Q: What does PBEsol give for the 2H-silicon carbide (10-10) surface (space group P63mc, No. 186) (10.7-Å-thick slab passivated with hydrogen)?
A: The surface energy referenced to the bulk and molecular H2 is 0.015 J m-2.